the reaction MoCp2Cl2* + Si* → MoCp2Cl* + SiCl* on Mo(110) precovered with 11.4 Si per nm² (1.75 nm² cell) was studied in rev-vdW-DF2, where its Mo-Cl bond length in the transition state (breaking bond) equals 3.23 angstrom, its forming Cl-Si bond distance at the TS equals 2.22 angstrom, its absolute value of the transition-state imaginary frequency, frozen slab equals 43 cm⁻¹, its net Bader charge of the adsorbate at the transition state equals 0.21 e and its zero-point energy correction to the forward activation energy equals -0.05 eV.
Within rev-vdW-DF2, the elementary step MoO2Cl2(ads) + H(ads) → MoO2Cl(ads) + HCl(ads) on Si-terminated Mo3Si(110) at a precoverage of 14.8 H nm⁻² (lateral cell area: 1.35 nm²) (remark: the layer rearranges into a higher form than its reference, and a lower one may exist) is found to have a Mo-Cl bond length in the transition state (breaking bond) of 3.72 angstrom, a forming Cl-H bond distance at the TS of 1.55 angstrom, an absolute value of the transition-state imaginary frequency, frozen slab of 624 cm⁻¹, a net Bader charge of the adsorbate at the transition state of -2.14 e and a zero-point energy correction to the forward activation energy of -0.13 eV.